First-principles data

With PBEsol, we obtain for La3Si in P42/n a bulk modulus K of 46 GPa.
Calculations on spinel ZnGa2O4 with r²SCAN+rVV10 yield a bulk modulus K of 202 GPa. When it is measured, the bulk modulus is 233 GPa (spinel).
With r2SCAN, we obtain for YTa2N4 in Pnma a bulk modulus K of 244 GPa.
With r2SCAN, we obtain for tetragonal Rb2BaTa2O7 in I4/mmm, No. 139 a bulk modulus K of 97 GPa.
With r2SCAN, we obtain for Mn4Fe2Ga3 in P-3m1 a bulk modulus K of 97 GPa.
With r2SCAN, we obtain for cubic Cu3PSe4 in P-43m, No. 215 a bulk modulus K of 72 GPa.
With PBEsol, we obtain for tetragonal TaSe4 in P4/mcc, No. 124 a bulk modulus K of 55 GPa.
Calculations on trigonal LiScTe2 in P-3m1, No. 164 with r²SCAN+rVV10 yield a bulk modulus K of 39 GPa.
With PBEsol, we obtain for cubic ThCu4Au in F-43m, No. 216 a bulk modulus K of 146 GPa.
With r2SCAN, we obtain for orthorhombic Sr3Rh2Sn2 in Pbcm, No. 57 a bulk modulus K of 55 GPa.
With r2SCAN, we obtain for spinel HgAl2S4 a bulk modulus K of 88 GPa.
Calculations on Mn3O2(BO3) in Pbam with r²SCAN+U yield a bulk modulus K of 162 GPa.